Formula; System; Functional; Remark; Result
clean W(110); "reaction Zr(NMe2)4 → C8H23N4Zr* + H* (by C-H scission; Zr(NMe2)4 = tetrakis(dimethylamido)zirconium) at a full inhibitor layer of aniline (bound by aniline → C6H6N* + ½ H2; 2.7 per nm²), less one molecule per cell,, A = 1.48 nm² per cell"; r²SCAN+rVV10; -; "TS bond length of the reacting C–H pair 1.59 Å; TS bond length of the reacting H–W pair 2.14 Å; TS bond length of the reacting C–W pair 2.65 Å"
clean Ru(0001); "reaction HfCp2Me2 → C12H15Hf* + H* (by C-H scission; HfCp2Me2 = bis(cyclopentadienyl)dimethylhafnium) at a full inhibitor layer of (dimethylamino)trimethylsilane (bound by SiMe3(NMe2) → SiC5H14N* + ½ H2; 1.9 per nm²), less one molecule per cell,, A = 1.57 nm² per cell"; r²SCAN+rVV10; "an unconfirmed saddle; the inhibitors move aside, over an unknown barrier"; "TS bond length of the reacting C–H pair 1.41 Å; TS bond length of the reacting H–Ru pair 1.69 Å; TS bond length of the reacting C–Ru pair 2.09 Å"
bare Cu(111); "reaction Ru(EtCp)(dmpd) → C14H19Ru* + H* (by C-H scission; Ru(EtCp)(dmpd) = (2,4-dimethylpentadienyl)(ethylcyclopentadienyl)ruthenium) at a full inhibitor layer of acetylacetone (enol) (bound by Hacac → C5H7O2* + ½ H2; 2.7 per nm²), less one molecule per cell,, 1.48 nm² cell"; r²SCAN+rVV10; the inhibitors move aside, over an unknown barrier; "TS bond length of the reacting C–H pair 1.60 Å; TS bond length of the reacting H–Cu pair 1.65 Å; TS bond length of the reacting C–Cu pair 2.05 Å"
bare Co(0001); "reaction Hf(NMe2)4 → C8H23HfN4* + H* (by C-H scission; Hf(NMe2)4 = tetrakis(dimethylamido)hafnium) at a full inhibitor layer of butanal (bound by butanal → C4H7O* + ½ H2; 6.1 per nm²), less one molecule per cell,, 1.47 nm² cell"; r²SCAN+rVV10; "an unconfirmed saddle; the inhibitors move aside, over an unknown barrier; the reference layer relaxed to a lower form"; "TS bond length of the reacting C–H pair 1.86 Å; TS bond length of the reacting H–Co pair 1.70 Å; TS bond length of the reacting C–Co pair 3.16 Å"